Calculated properties

Compound; Symmetry; Theory; Remark; Energy of mixing from MgCd4O5 and MgHg4O5 in the I-4 structure [meV/atom]
MgCdHg₃O₅; P1, #1; DFT-LDA; doubtful: the cell and its end members may not have kept one structure; -3.399
MgCd3HgO5; P1; GGA-PBEsol; doubtful: the cell and its end members may not have kept one structure; -2.153